Calculated properties

According to LDA, PCl3 (space group P63) (at 1 GPa) has a lowest optical phonon at the zone centre (negative if imaginary) of 70.93 cm⁻¹.
At the r²SCAN level, Al5 As3 In2 Sb4 (space group R3m) (at a pressure of 1 GPa) shows a lowest optical phonon at the zone centre (negative if imaginary) of 28.03 cm⁻¹.
At the optPBE-vdW level, LaZn2Al2 intermetallic (space group P4/mmm) shows a lowest optical phonon at the zone centre (negative if imaginary) of 110.0 cm⁻¹.
At the BEEF-vdW level, Ga2 N1 P1 (space group R3m) shows a lowest optical phonon at the zone centre (negative if imaginary) of 54.22 cm⁻¹.
According to r²SCAN, Ba1 O7 Te2 Zn1 (space group Ama2) has a lowest optical phonon at the zone centre (negative if imaginary) of 60.20 cm⁻¹, a mean electronic relative permittivity of 3.976 and a long-wavelength refractive index (mean over directions) of 1.994.
According to r²SCAN, As1 C1 Mg1 Sc2 (space group P4/mmm) has a lowest optical phonon at the zone centre (negative if imaginary) of 101.1 cm⁻¹.
According to r²SCAN, Mg2Hg2S3Te (space group Cmmm) has a lowest optical phonon at the zone centre (negative if imaginary) of -46.66 cm⁻¹.
According to GGA-PBEsol, MgYPdAg intermetallic (space group F-43m) has a lowest optical phonon at the zone centre (negative if imaginary) of 72.28 cm⁻¹, an electron-phonon coupling constant λ of 0.675 and an electrons' mean free path at 300 K of 4.798 nm.
At the GGA-PBEsol level, gold nickel antimonide (AuNiSb2) (space group P-3m1) shows a lowest optical phonon at the zone centre (negative if imaginary) of 77.19 cm⁻¹, a resistivity from phonons at 300 K (in the basal plane) of 10.19 μΩ cm, a resistivity from phonons at 300 K (along c) of 16.29 μΩ cm, an electron-phonon coupling constant λ of 0.361 and an electrons' mean free path at 300 K of 10.35 nm.
At the r²SCAN level, Ba2 Ge1 Se4 (space group Ama2) shows a lowest optical phonon at the zone centre (negative if imaginary) of 31.34 cm⁻¹, a mean electronic relative permittivity of 5.255 and a long-wavelength refractive index (mean over directions) of 2.292.
At the GGA-PBEsol level, magnesium zinc oxide (Mg5ZnO6) (space group P4/mmm) shows a lowest optical phonon at the zone centre (negative if imaginary) of 120.8 cm⁻¹, a mean lattice thermal conductivity at 300 K of 20.46 W/(m K), a lattice thermal conductivity across the c axis at 300 K of 23.77 W/(m K), a lattice thermal conductivity along the c axis at 300 K of 13.83 W/(m K) and a mean lattice thermal conductivity at 300 K with a single isotope of each element of 21.46 W/(m K).
According to vdW-DF-C09, nickel tin fluoride (NiSnF6) (space group R-3) ([0001] axis strained uniaxially by -3%) (remark: doubtful: it relaxed to a cell whose proportions differ from the given one's by over 8%) has a lowest optical phonon at the zone centre (negative if imaginary) of 142.1 cm⁻¹.
According to HISS, zirconium nickel silicide (ZrNi2Si2) (space group I4/mmm) has a lowest optical phonon at the zone centre (negative if imaginary) of 177.7 cm⁻¹.
At the HSE level, Ru3P2 (space group P-3m1) shows a lowest optical phonon at the zone centre (negative if imaginary) of 166.2 cm⁻¹.
According to HSE, ZrPtCoZn (space group I-4m2) has a lowest optical phonon at the zone centre (negative if imaginary) of 134.5 cm⁻¹.
At the PET-OMAD-S (machine-learned potential) level, LiCu6In intermetallic (space group P-6m2) shows a lowest optical phonon at the zone centre (negative if imaginary) of 90.65 cm⁻¹.